Computed values

1. amorphous InGaZnO4, In atom (bonded to 4 O; 3.15 Å from the defect) at interstitial H (charge -1; as H on metal; nearest metals In at 1.8 Å, In at 1.8 Å, Ga at 2.7 Å, Ga at 3.1 Å and In at 3.2 Å): r2SCAN (remark: not checked against measurements; a learned potential made the glass; usually not the lowest form at this charge; without the cell's charged background, about 0.2 eV higher per unit of positive charge; with the core hole its sign may differ) initial-state In 1s core-level shift (CLS) from the mean In binding energy in the defect-free film -0.02 eV, initial-state In 1s core-level binding energy shift relative to the same atom in the defect-free structure 0.09 eV